DFT results

When the gas-phase reaction Si(NC4H8)(OMe)3 → Si(OMe)3 + NC4H8 (NC4H8: pyrrolidino) is calculated with CCSD(T)//PBE0-D3(BJ) (remark: not checked against measurements), the BDE_298 is 428.0 kJ/mol. When an O atom (bonded to 1 In, 1 Ga and 1 Zn; 3.49 Å from the defect) at an O vacancy holding one H (charge +1; as H on metal; the missing O was bonded to 1 Ga and 2 Zn; nearest metals Zn at 1.8 Å, Zn at 2.6 Å, Ga at 3.5 Å, Zn at 3.6 Å and Zn at 3.6 Å) in non-crystalline InGaZnO₄ is calculated with LAK on r2SCAN geometries (remark: such values missed their lab check; a learned potential made the glass; includes a lasting rearrangement of the glass), the ¹⁷O quadrupolar coupling constant C_Q is 4.61 MHz. When a pair of neutral Ne and As atoms in vacuum (lowest electronic state found, relative to the separated-atom limit) is calculated with scalar-relativistic MP2 (remark: not checked against measurements), the interaction energy ΔE_int at 0.45 Å is 909.1 eV, the interaction energy ΔE_int at 0.5 Å is 670.8 eV, the interaction energy ΔE_int at 0.6 Å is 392.7 eV, the interaction energy ΔE_int at 0.7 Å is 238.7 eV, the interaction energy ΔE_int at 0.8 Å is 142.5 eV and the interaction energy ΔE_int at 0.9 Å is 85.02 eV. When the aqueous reaction HOCl + Si(OH)2(GeH3)2 → HCl + Si(OH)2(GeH3)(OGeH3) (undissociated molecules at 1 mol/L in pure water, no explicit solvent) is calculated with ωB97M-V/SMD//B3LYP-D4 (remark: checked against only a few measurements), the free-energy change ΔG from reactants to products at 25 °C is -385.3 kJ/mol and the electronic reaction energy is -390.2 kJ/mol. We ran PBEsol ΔSCF on r2SCAN+rVV10 geometries on a surface Ru atom (bonded to H and 9 Ru, and to C of the adsorbate; 0.1 Å above the adsorbate-free surface's top heavy atom; one of 3 alike) beside reacted Ru(EtCp)2 (split into C14H16Ru (on Ru) and 2 × H (on Ru)) on bare Ru(0001) (coverage 0.99 per nm²) (remark: its lab check passed, but had no case like this; other products may be lower) and found that its Ru 3d5/2 XPS peak position on a Fermi-referenced binding-energy scale calibrated with one measured line is 279.81 eV and its Ru 3d5/2 core-level shift with respect to the substrate line is -0.18 eV. We ran scalar-relativistic PBE0 on a pair of neutral Ni and Cd atoms in vacuum (lowest electronic state found, relative to the separated-atom limit) (remark: not checked against measurements) and found that its interaction energy ΔE_int at 1.3 Å is 39.25 eV, its interaction energy ΔE_int at 1.4 Å is 25.06 eV, its interaction energy ΔE_int at 1.5 Å is 16.02 eV, its interaction energy ΔE_int at 1.6 Å is 10.22 eV, its interaction energy ΔE_int at 1.8 Å is 3.910 eV and its interaction energy ΔE_int at 2 Å is 1.005 eV. We ran ωB97M-V/SMD//B3LYP-D4 on Si–Si bond scission by aqueous HF₂⁻ in Si(GeH₃)(SiH₃)(OH)-SiH₃ (SiGe cluster model) (3 extra explicit H2O, [etchant] = 1 M, associative pathway) (remark: this method missed its lab check; no saddle was found, so a constrained structure stands in for it) and found that its G_rel of the second TS (Si–Si bond rupture, 25 °C, zero at the isolated reactants) is 70.2 kJ/mol. When a near-interface Si dangling bond backed by three C, Al₂O₃ on 4H-SiC(0001) (0.9 Å into the 4H-SiC from interface 1, the Si face, (0001), of 4H-SiC against Al2O3, total charge +1, reaction: among the atoms of Si-H + H in a bond of the channel, a step that breaks C-H, Si-H and Al-O and forms O-H) is calculated with r2SCAN (remark: one path at one site in one model; a more direct path may be much lower; not checked against measurements), the energy barrier from the initial state to the transition state is 0.67 eV and the activation energy for the reverse reaction, Ea,r is 2.17 eV. When Si on Al's site in α-Al2O3 in R-3c (charge -1, no free-carrier scattering, 1e20 defects/cm³, averaged over directions) is calculated with HSE06 (partly with r2SCAN force constants) + T-matrix and Boltzmann transport (remark: the same calculation in r2SCAN missed its lab check on dopants that give free carriers; the defect's scattering is probably a little low), the phonon heat conductivity at a temperature of 200 K is 43.6 W/mK, the phonon heat conductivity at a temperature of 400 K is 20.3 W/mK and the phonon heat conductivity at a temperature of 600 K is 14.0 W/mK. We ran r2SCAN+rVV10 on (111)-oriented polar orthorhombic ZrO₂ (space group Pca2_1) between short-circuited molybdenum-terminated MoN(0001) electrodes (tFE = 6 cation layers, MoN (NiAs type) strained to the FE, abrupt interfaces, single domain, P referenced to Fm-3m fluorite) (remark: not checked against measurements) and found that its lowest eigenvalue of the in-plane strain tensor of the electrode matched to the film (tension positive) is -5.0 % and its principal strain ε_max of the electrode constrained to the film lattice (negative if compressive) is -2.5 %. When Zr2Si in I4/mcm is calculated with r2SCAN + SOC (remark: not checked against measurements), the areal ballistic conductance for transport normal to the (001) plane is 0.521 ×10¹⁵ S/m², the areal ballistic conductance for transport normal to the (100) plane is 0.294 ×10¹⁵ S/m², the areal ballistic conductance for transport normal to the (110) plane is 0.290 ×10¹⁵ S/m², the areal ballistic conductance for transport normal to the (101) plane is 0.458 ×10¹⁵ S/m², the areal ballistic conductance for transport normal to the (111) plane is 0.420 ×10¹⁵ S/m² and the mean ballistic G/A, averaged over all planes is 0.387 ×10¹⁵ S/m². When a pair of neutral F and Kr atoms in vacuum (lowest-energy spin-unrestricted solution found) is calculated with scalar-relativistic r2SCAN, the ⟨S²⟩ at 0.45 Å is 0.75, the ⟨S²⟩ at 0.5 Å is 0.75, the ⟨S²⟩ at 0.6 Å is 0.75, the ⟨S²⟩ at 0.7 Å is 0.75, the ⟨S²⟩ at 0.8 Å is 0.75 and the ⟨S²⟩ at 0.9 Å is 0.75. We ran r2SCAN+rVV10 on single Bi atom on freestanding graphene with an alternating N/O-substituted divacancy of 4 rim atoms (as adsorbed) (remark: this method missed its lab check) and found that its atom–sheet distance, measured from the sheet's mid-plane is 2.06 angstrom. We ran ωB97X-D3(BJ) on gaseous Al(O2CH) (name: (formato)aluminium) and found that its E_ZPE is 0.628 eV, its lowest harmonic vibrational frequency is 165 1/cm and its harmonic wavenumber of the highest-frequency mode is 3084 1/cm. When interstitial H in Mo in Im-3m (under 1 bar of H2, if no compound forms) is calculated with r2SCAN+rVV10 on rescaled r2SCAN geometries, the common logarithm of the equilibrium H-to-host atom ratio in solid solution at 100 °C is -11.5, the common logarithm of the equilibrium H-to-host atom ratio in solid solution at 400 °C is -7.7 and the common logarithm of the equilibrium H-to-host atom ratio in solid solution at 800 °C is -5.9. When the gas-phase dissociative ionization e⁻ + Ir(acac)(CO)2 → Ir(acac)(CO)⁺ + CO + 2 e⁻ (acac: acetylacetonato) is calculated with r2SCAN-D4//ωB97X-D3(BJ) (remark: not checked against measurements), the thermochemical threshold at 0 K is 10.71 eV.